Calculated properties

FrNiI3 (P63/mmc); r2SCAN+U+rVV10; hole effective mass in the ab plane 1.2 m_e; hole eff. mass (c direction) 1.6 m_e
CsErTa6Br18 (P-31c); r2SCAN+rVV10; hole effective mass in the ab plane 24 m_e; hole eff. mass (c direction) 0.70 m_e
Rb3NiF7 (P4/mbm); r2SCAN+U; hole effective mass in the ab plane 4.2 m_e; hole eff. mass (c direction) 10 m_e
Cu2Mn(AsO4)2 (P-1); r2SCAN+U; hole eff. mass (8° from a) 1.4 m_e; effective mass of holes at 17° to the ac-plane normal 12 m_e
La2NiInO6 (P21/c); r2SCAN+U; hole effective mass m_h* at 12° from the (001) normal 0.59 m_e; hole eff. mass (12° from a) 2.3 m_e; m*_h,b 2.6 m_e
Mn3In4Cl10 (I4/mmm); r2SCAN+U+rVV10; hole effective mass in the ab plane 1.9 m_e
Na2Pb3NpS6 (C2/m); r2SCAN+rVV10; hole effective mass m_h* at 6° from the (001) normal 0.84 m_e; hole eff. mass (6° from a) 1.6 m_e; m*_h,b 2.7 m_e
DySCl (P21/c); DFT-r2SCAN; hole eff. mass (c direction) 0.34 m_e; m*_h,b 3.2 m_e
RbHg2FeF8 (P-1); r2SCAN+U; hole effective mass at 19° from [11−1] 1.0 m_e; hole effective mass at 15° from [111] 3.8 m_e
Tl2LaAcS4 (P2/m); r2SCAN+rVV10; out-of-plane hole effective mass (⊥ ab) 0.30 m_e; m*_h,b 0.58 m_e; effective hole mass parallel to a 0.59 m_e
Th3PuN6 (P-1); DFT-r2SCAN; hole effective mass at 16° from [11−1] 5.1 m_e; hole effective mass at 23° from [101] 9.1 m_e; hole effective mass at 12° from [1−10] 22 m_e
YScTe3 (P21/m); r2SCAN+rVV10; hole eff. mass (7° from a) 0.26 m_e; m*_h,b 0.73 m_e; hole effective mass m_h* at 7° from the (001) normal 0.86 m_e
CaFeSn2O6 (P42/nmc); r2SCAN+U; hole effective mass in the ab plane 17 m_e; hole eff. mass (c direction) 17 m_e
RbPuGeSe3 (P21/m); r2SCAN+rVV10; m*_h,b 2.2 m_e; effective hole mass m_h parallel to [101] 11 m_e
Ag3TiF9 (Cc); DFT-r2SCAN; hole effective mass at 16° from [10−1] 13 m_e; hole effective mass at 6° from [101] 26 m_e; m*_h,b 40 m_e
BiIn2CrO6 (R3); r2SCAN+U; hole effective mass in the ab plane 8.2 m_e; hole eff. mass (c direction) 3.7 m_e
C6H20CoN2O12 (P-1); r2SCAN+U+rVV10; hole effective mass at 7° from [1−1−1] 15 m_e
CaZnF4 (I41/amd); DFT-r2SCAN; hole effective mass in the ab plane 4.2 m_e; hole eff. mass (c direction) 16 m_e
CsAu2As (Cmcm); r2SCAN+rVV10; effective hole mass parallel to a 0.42 m_e; hole eff. mass (c direction) 0.49 m_e; m*_h,b 9.6 m_e
K2Zn2AsP (P-6m2); r2SCAN+rVV10; hole effective mass in the ab plane 0.29 m_e
RaZnH4 (Pnma); DFT-r2SCAN; m*_h,b 1.2 m_e; hole eff. mass (c direction) 2.0 m_e; effective hole mass parallel to a 2.7 m_e
RbUO2(NO3)3 (R-3c); DFT-r2SCAN; hole effective mass in the ab plane 46 m_e; hole eff. mass (c direction) 21 m_e
Tl2ZrI4Br2 (C2/m); r2SCAN+rVV10; m*_h,b 0.52 m_e; hole eff. mass (c direction) 1.0 m_e; hole effective mass perpendicular to the bc plane 8.5 m_e
CsCu2ICl2 (P21/m); r2SCAN+rVV10; hole eff. mass (3° from c) 2.6 m_e; m*_h,b 3.7 m_e; hole effective mass at 3° from the a* axis 27 m_e
TbMn2O5 (Pbam); r2SCAN+U; effective hole mass parallel to a 4.3 m_e; hole eff. mass (c direction) 4.3 m_e
KCl2 (C2/m); r2SCAN+rVV10; hole effective mass at 9° from [10−1] 0.47 m_e; hole effective mass m_h* at 21° from the (001) normal 9.8 m_e; m*_h,b 11 m_e
Ca2MnO4 (Cmce); r2SCAN+U; effective hole mass parallel to a 1.3 m_e; m*_h,b 2.8 m_e; hole eff. mass (c direction) 4.4 m_e
PbAc2S4 (I-42d); r2SCAN+rVV10; hole effective mass in the ab plane 1.1 m_e; hole eff. mass (c direction) 5.1 m_e
C38H30S2 (P-1); r2SCAN+rVV10; hole effective mass at 5° from [11−1] 0.81 m_e; hole effective mass at 29° from the a* axis 2.0 m_e; hole mass m_h at 25° off the b-axis 36 m_e
Cd3O2(SO4) (P-1); DFT-r2SCAN; hole eff. mass (10° from a) 1.6 m_e; hole mass m_h at 13° off the b-axis 3.5 m_e; hole effective mass m_h* at 11° from the (001) normal 8.9 m_e
LiCr(PO4)F (P-1); r2SCAN+U; hole mass m_h at 8° off the b-axis 1.6 m_e; hole effective mass at 18° from [111] 4.6 m_e
Ag2TeBr6 (R-3); r2SCAN+rVV10; hole effective mass in the ab plane 2.3 m_e; hole eff. mass (c direction) 3.5 m_e